[r²SCAN] MnRuAuAl intermetallic (F-43m): V/N = 14.6 A^3/atom
[GGA-PBEsol] RaAuSeF (P4/nmm), -0.5% biaxial strain in the (110) plane: calculated electronic band gap = 0.20 eV